Within r²SCAN+rVV10, for the best-conducting or the mean polarisation, InBi$_{4}$Te$_{7}$ (P-3m1) (remark: above a zero of ε1 at 0.20 eV that is too damped to count) is found to have a lowest plasmon energy for the electric field along the most conductive direction or averaged over directions of 16.19 eV.
Within r²SCAN, for the best-conducting or the mean polarisation, V$_{5}$Ge$_{3}$ (I4/mcm) (remark: above a zero of ε1 at 3.47 eV that is too damped to count) is found to have a lowest plasmon energy for the electric field along the most conductive direction or averaged over directions of 20.11 eV.
Within r²SCAN, for the best-conducting or the mean polarisation, V$_{3}$O$_{7}$ (I4/mmm) is found to have a lowest plasmon energy for the electric field along the most conductive direction or averaged over directions of 1.04 eV.
ScRh6P4 (P-6) was studied in r²SCAN+rVV10, for the best-conducting or the mean polarisation (remark: above a zero of ε1 at 0.89 eV that is too damped to count), where its lowest plasmon energy for the electric field along the most conductive direction or averaged over directions equals 21.85 eV.
Within r²SCAN, for the best-conducting or the mean polarisation, InZr$_{4}$C$_{3}$ (P6$_{3}$/mmc) (remark: above a zero of ε1 at 0.99 eV that is too damped to count) is found to have a lowest plasmon energy for the electric field along the most conductive direction or averaged over directions of 15.85 eV.
Zr5C4 (R-3m) was studied in r²SCAN, for the best-conducting or the mean polarisation (remark: above a zero of ε1 at 0.82 eV that is too damped to count), where its lowest plasmon energy for the electric field along the most conductive direction or averaged over directions equals 16.05 eV.
alpha-Ta$_{5}$Si$_{3}$ (I4/mcm) was studied in r²SCAN, for the best-conducting or the mean polarisation (remark: above a zero of ε1 at 0.92 eV that is too damped to count), where its lowest plasmon energy for the electric field along the most conductive direction or averaged over directions equals 21.18 eV.
BiMnO3 (Pnma) was studied in r²SCAN+rVV10, for the best-conducting or the mean polarisation (remark: above a zero of ε1 at 0.90 eV that is too damped to count), where its lowest plasmon energy for the electric field along the most conductive direction or averaged over directions equals 10.84 eV.
Within r²SCAN, for the best-conducting or the mean polarisation, Bi$_{8}$Zn$_{3}$La$_{4}$ (I-42m) (remark: above a zero of ε1 at 1.37 eV that is too damped to count) is found to have a lowest plasmon energy for the electric field along the most conductive direction or averaged over directions of 12.18 eV.
Within r²SCAN, for the best-conducting or the mean polarisation, Zr8C5 (R-3m) (remark: above a zero of ε1 at 1.50 eV that is too damped to count) is found to have a lowest plasmon energy for the electric field along the most conductive direction or averaged over directions of 16.64 eV.
ZnPdSc (Cmcm) was studied in r²SCAN, for the best-conducting or the mean polarisation (remark: above a zero of ε1 at 2.30 eV that is too damped to count), where its lowest plasmon energy for the electric field along the most conductive direction or averaged over directions equals 12.51 eV.
Within PBEsol, for the best-conducting or the mean polarisation, Bi$_{2}$Mg$_{2}$La (P-3m1) (wavelength: 633, thickness: 10) (remark: above a zero of ε1 at 1.03 eV that is too damped to count) is found to have a lowest plasmon energy for the electric field along the most conductive direction or averaged over directions of 11.35 eV.
Within r²SCAN, for the best-conducting or the mean polarisation, SnMgTm (I4/mmm) (remark: above a zero of ε1 at 1.48 eV that is too damped to count) is found to have a lowest plasmon energy for the electric field along the most conductive direction or averaged over directions of 13.85 eV.
Ti$_{3}$Sc$_{2}$Ge$_{4}$ (P2$_{1}$/c) was studied in r²SCAN, for the best-conducting or the mean polarisation (remark: above a zero of ε1 at 1.18 eV that is too damped to count), where its lowest plasmon energy for the electric field along the most conductive direction or averaged over directions equals 17.31 eV.
Within PBEsol, for the best-conducting or the mean polarisation, In$_{2}$Sc$_{2}$Se (R-3m) (wavelength: 633, thickness: 10) (remark: above a zero of ε1 at 5.50 eV that is too damped to count) is found to have a lowest plasmon energy for the electric field along the most conductive direction or averaged over directions of 13.58 eV.
Within r²SCAN, for the best-conducting or the mean polarisation, GaZn$_{3}$Cu$_{4}$ (P4/mmm) is found to have a lowest plasmon energy for the electric field along the most conductive direction or averaged over directions of 13.92 eV.
CuPdHf$_{4}$ (P4/mmm) was studied in r²SCAN, for the best-conducting or the mean polarisation (remark: above a zero of ε1 at 0.80 eV that is too damped to count), where its lowest plasmon energy for the electric field along the most conductive direction or averaged over directions equals 16.07 eV.
Within r²SCAN, for the best-conducting or the mean polarisation, Au$_{3}$Pd$_{2}$Sr$_{3}$ (Cmcm) (remark: above a zero of ε1 at 2.06 eV that is too damped to count) is found to have a lowest plasmon energy for the electric field along the most conductive direction or averaged over directions of 8.44 eV.
Sn$_{2}$Ni$_{2}$TiSc (R3m) was studied in r²SCAN, for the best-conducting or the mean polarisation (remark: above a zero of ε1 at 0.78 eV that is too damped to count), where its lowest plasmon energy for the electric field along the most conductive direction or averaged over directions equals 14.94 eV.
Within r²SCAN, for the best-conducting or the mean polarisation, tetragonal TmCu₂Ge₂ (I4/mmm) (wavelength: 710, thickness: 10) (remark: above a zero of ε1 at 0.82 eV that is too damped to count) is found to have a lowest plasmon energy for the electric field along the most conductive direction or averaged over directions of 16.57 eV.
Within r²SCAN, for the best-conducting or the mean polarisation, AlCo$_{3}$Fe$_{2}$ (Cmmm) (remark: above a zero of ε1 at 1.12 eV that is too damped to count) is found to have a lowest plasmon energy for the electric field along the most conductive direction or averaged over directions of 17.44 eV.
rhombohedral Ho₂FeAl₃ (R3̄m) was studied in r²SCAN+rVV10, for the best-conducting or the mean polarisation, where its lowest plasmon energy for the electric field along the most conductive direction or averaged over directions equals 15.08 eV.
Ta$_{3}$B$_{2}$ (P4/mbm) was studied in r²SCAN, for the best-conducting or the mean polarisation (remark: above a zero of ε1 at 1.49 eV that is too damped to count), where its lowest plasmon energy for the electric field along the most conductive direction or averaged over directions equals 23.12 eV.
Within r²SCAN, for the best-conducting or the mean polarisation, Zn$_{2}$SrLi$_{2}$Si$_{2}$ (R-3m) is found to have a lowest plasmon energy for the electric field along the most conductive direction or averaged over directions of 0.82 eV.
SrNiSn2 (Cmcm) was studied in r²SCAN, for the best-conducting or the mean polarisation (remark: above a zero of ε1 at 1.91 eV that is too damped to count), where its lowest plasmon energy for the electric field along the most conductive direction or averaged over directions equals 12.47 eV.
Within PBEsol, for the best-conducting or the mean polarisation, Sc12Co5Al (Immm) (wavelength: 633, thickness: 10) (remark: above a zero of ε1 at 0.59 eV that is too damped to count) is found to have a lowest plasmon energy for the electric field along the most conductive direction or averaged over directions of 12.92 eV.
Ni$_{3}$Co$_{4}$ (R3) was studied in r²SCAN+rVV10, for the best-conducting or the mean polarisation (remark: above a zero of ε1 at 6.44 eV that is too damped to count), where its lowest plasmon energy for the electric field along the most conductive direction or averaged over directions equals 12.09 eV.
Within r²SCAN, for the best-conducting or the mean polarisation, InTa$_{3}$ (P4/mmm) (remark: above a zero of ε1 at 0.83 eV that is too damped to count) is found to have a lowest plasmon energy for the electric field along the most conductive direction or averaged over directions of 19.52 eV.
Y$_{4}$SiTe$_{3}$ (Cmmm) was studied in r²SCAN, for the best-conducting or the mean polarisation (remark: above a zero of ε1 at 1.30 eV that is too damped to count), where its lowest plasmon energy for the electric field along the most conductive direction or averaged over directions equals 15.83 eV.
HoGeSi (Cmcm) was studied in r²SCAN, for the best-conducting or the mean polarisation (remark: above a zero of ε1 at 3.13 eV that is too damped to count), where its lowest plasmon energy for the electric field along the most conductive direction or averaged over directions equals 15.80 eV.
HgZr (P4/mmm) was studied in r²SCAN, for the best-conducting or the mean polarisation (remark: above a zero of ε1 at 1.86 eV that is too damped to count), where its lowest plasmon energy for the electric field along the most conductive direction or averaged over directions equals 13.71 eV.
Sn$_{5}$SbTe$_{4}$ (I4/m) (wavelength: 633, thickness: 10) was studied in r²SCAN+rVV10, for the best-conducting or the mean polarisation (remark: above a zero of ε1 at 0.83 eV that is too damped to count), where its lowest plasmon energy for the electric field along the most conductive direction or averaged over directions equals 14.82 eV.